First-principles data

compound; space group; system; method; remark; substitutional energy [eV]
Cu2O3; Fdd2; Zn substituting for Cu, 1 in 12; vdW-DF2; doubtful: it includes the strain energy of another functional's geometry; -1.20
RhBO3; R-3c; Pt_Rh defect, on 1 of 8 sublattice sites; AM05; doubtful: it includes the strain energy of another functional's geometry; 2.01
TaIrSi; Pnma; Sc substituting for Ta, 1 in 8; DFT (LDA); doubtful: it includes the strain energy of another functional's geometry; -0.97
In4PAs2Sb; P-4m2; Ge_P defect, on 1 of 4 sublattice sites; PBEsol+D3(BJ); doubtful: it includes the strain energy of another functional's geometry; 0.97
Zn3In2Se6; R3; S_Se defect (site 1 of 4), on 1 of 18 sublattice sites; PET-MAD-S 1.6+D3(BJ) (machine-learned potential); -; -0.25
stannite Cu2ZnGeS4; I-42m; Sn_Cu defect, on 1 of 10 sublattice sites; SG4; -; 2.26
Ca2AuCu3Ge4; P-4m2; Pt substituting for Au, 1 in 4; r²SCAN+SOC; -; -0.86
Hf4Co7Ge6; Im-3m; W_Co defect (6-fold site), on 1 of 14 sublattice sites; DFT (LDA); doubtful: it includes the strain energy of another functional's geometry; 1.01
delta-Cr; -; substitutional vanadium (14-fold site), on 1 of 32 sublattice sites; PET-OMAD-S (machine-learned potential); -; -0.14
cubic BaNbO3; -; Re_Nb defect, on 1 of 8 sublattice sites; MACE-MPA-0 (machine-learned potential); -; 3.57
Nb2Pd9Bi; P4/mmm; W_Nb defect, on 1 of 4 sublattice sites; vdW-DF-cx; doubtful: it includes the strain energy of another functional's geometry; 1.86
ZrAu3Al2; P6_3/mmc; Pd_Au defect (11-fold site), on 1 of 18 sublattice sites; MACE-MPA-0 (machine-learned potential); -; -0.70
CaCuO2; P4/mmm; Pd_Cu defect, on 1 of 8 sublattice sites; hybrid DFT (HSE06); doubtful: it includes the strain energy of another functional's geometry; 0.21
InGa3PAs3; R3m; Cd_In defect, on 1 of 4 sublattice sites; r²SCAN+rVV10; -; 0.72
YRhAu2; P4/mmm; Sr_Y defect, on 1 of 8 sublattice sites; DFT (PBEsol); doubtful; 1.57
InVO4-V; -; Ge_In defect, on 1 of 4 sublattice sites; hybrid DFT (HSE06); -; 0.07